First-principles data

Formula & Space group & Functional & Remark & Result \\
\hline
a-Al$_2$O$_3$ covered by InLu & - & r2SCAN meta-GGA & a learned potential made the glass & work function Φ of the detached electrode 3.16 eV; unrelaxed work of separation 2.07 J/m^2 \\
Nb/InAs (110) Schottky contact & - & r2SCAN meta-GGA & - & interfacial energy per unit area (γ$_{int}$) 0.170 J/m^2 \\
CaNb$_2$O$_4$ (100)/SrS$_2$ (001) junction, lattice match 2 & - & r²SCAN+rVV10 & - & work of interfacial separation 1.52 J/m^2; smallest cross-interface atomic separation 2.62 Å; interfacial dipole -1.17 eV \\
Ba3Zr2O7 & I4/mmm & r2SCAN meta-GGA & - & modulus of rigidity (G) 70 GPa; Young's modulus of elasticity 179 GPa \\
Bi (01$\bar{1}$2)/CaSO$_4$ (001) junction & - & r²SCAN+rVV10 & - & smallest cross-interface atomic separation 3.05 Å; interfacial dipole 0.0277 eV \\
TiFe$_6$Ge$_6$ (11$\bar{2}$0) & #191 & r2SCAN meta-GGA & - & work function 4.08 eV \\
Si$_2$N$_2$O (010)/AgCoO$_2$ (0001) junction & - & r²SCAN+rVV10 & - & work of interfacial separation 1.71 J/m^2; smallest cross-interface atomic separation 2.12 Å; interfacial dipole 0.904 eV \\
Ag (100) on KF (100) & - & r²SCAN+rVV10 with HSE06 band edges & this method failed a lab check: a barrier's change between two metals on one substrate & n-type Schottky barrier 3.53 eV; p-type Schottky barrier 4.87 eV \\